Simulation summary

| Formula | Case | Theory | Remark | Thermodynamic charge-state transition energy (0/-1) from the top of the germanium valence band [eV] |
|---|---|---|---|---|
| germanium dangling bond back-bonded to three germanium atoms near the interface of GeO2 with Ge(001) | 1.5 Å into the Ge from interface 2 | TASK | one site in one model; one charge is only metastable; the same calculation in HSE06 failed its lab check on Si and SiC | -0.08 |